DFT results

With PET-MAD-S 1.6 (machine-learned potential), we obtain for trigonal TaWGe [P3m1, trigonal] an isotropic shear modulus μ (Hill approximation) of 71.77 GPa, an E_VRH of 189.9 GPa, a second-order elastic constant C11 of 244.1 GPa, a second-order elastic constant C12 of 105.4 GPa, a second-order elastic constant C13 of 144.7 GPa and a second-order elastic constant C33 of 392.4 GPa. Calculations on rhombohedral HfZrC [R3m, rhombohedral] with PET-OMAD-S (machine-learned potential) yield an isotropic shear modulus μ (Hill approximation) of 39.16 GPa, an E_VRH of 106.2 GPa, a second-order elastic constant C11 of 250.0 GPa, a second-order elastic constant C12 of 67.71 GPa, a second-order elastic constant C13 of 63.43 GPa and a second-order elastic constant C33 of 219.1 GPa. With GGA-PBEsol, we obtain for hexagonal KSnBi [P6₃mc, hexagonal] an isotropic shear modulus μ (Hill approximation) of 12.33 GPa, an E_VRH of 31.04 GPa, a second-order elastic constant C11 of 42.79 GPa, a second-order elastic constant C12 of 16.35 GPa, a second-order elastic constant C13 of 12.89 GPa and a second-order elastic constant C33 of 28.08 GPa. Calculations on tetragonal Ca₂PbN₂ [I4/mmm, tetragonal] with GGA-PBEsol yield an isotropic shear modulus μ (Hill approximation) of 61.09 GPa, an E_VRH of 147.1 GPa, a second-order elastic constant C11 of 158.6 GPa, a second-order elastic constant C12 of 44.54 GPa, a second-order elastic constant C13 of 39.76 GPa and a second-order elastic constant C33 of 181.1 GPa. Calculations on PdAl [P213] with PET-OMAD-S (machine-learned potential) yield an isotropic shear modulus μ (Hill approximation) of 66.32 GPa, an E_VRH of 173.5 GPa, a second-order elastic constant C11 of 247.6 GPa, a second-order elastic constant C12 of 102.1 GPa, a second-order elastic constant C44 of 62.33 GPa and a ν_VRH of 0.308. With GGA-PBEsol, we obtain for cubic Rb₄Br₃F [Pm-3m, cubic] an isotropic shear modulus μ (Hill approximation) of 7.73 GPa, an E_VRH of 19.80 GPa, a frequency of the highest optical mode at Γ in the computed cell of 111.5 1/cm, a ν_VRH of 0.281, a polycrystalline P-wave velocity of 2.744 km/s and a polycrystalline transverse sound velocity of 1.514 km/s. With PET-OMAD-S (machine-learned potential), we obtain for hexagonal SrZn₅ [P6/mmm, hexagonal] an isotropic shear modulus μ (Hill approximation) of 34.10 GPa, an E_VRH of 86.67 GPa, a second-order elastic constant C11 of 94.69 GPa, a second-order elastic constant C12 of 41.46 GPa, a second-order elastic constant C13 of 43.42 GPa and a second-order elastic constant C33 of 126.6 GPa. Calculations on tetragonal ordered CdTe₀.₅S₀.₅ [P-4m2, tetragonal] with PET-OMAD-S (machine-learned potential) yield an isotropic shear modulus μ (Hill approximation) of 14.48 GPa, an E_VRH of 39.49 GPa, a frequency of the highest optical mode at Γ in the computed cell of 252.3 1/cm, an alloy formation enthalpy from the F-43m parent compounds CdTe and CdS of 35.32 meV per atom, a ν_VRH of 0.363 and a polycrystalline P-wave velocity of 3.515 km/s.